DFT results

Al1 N2 W1 (P3m1) / r2SCAN meta-GGA / N(E) within ~0.2 eV of EF: 0.667 states/eV per atom / average Fermi velocity: 2.378 10⁵ m/s
Ag2 Al1 Cu1 (P3m1), at 2.5 GPa / PBEsol+D3(BJ) (remark: doubtful: the k-mesh, or the interpolation on it, may be too coarse) / N(E) within ~0.2 eV of EF: 0.201 states/eV per atom / average Fermi velocity: 10.38 10⁵ m/s
24R-SiC (R3m), at 4 GPa / DFT (PBE) / a: 3.077 Å / lattice parameter c: 60.36 Å / mass per unit volume: 3.230 g cm⁻³ / mean NN distance: 1.884 Å / shortest bond length from Si to its first coordination sphere: 1.883 Å / longest center-to-vertex distance in the Si coordination polyhedron: 1.891 Å; vs experiment: SiC (21R, R3m) at ambient pressure: a = 3.08, c = 52.89 Å; SiC (P63mc) at ambient pressure: density = 3.217 g/cm³ (green abrasive grain, 99.5% SiC)
La3 N3 O4 Ta2 (I-4m2), -1.5% uniaxial strain along [110] / DFT (PBEsol) / cell volume per atom: 14 Å3/atom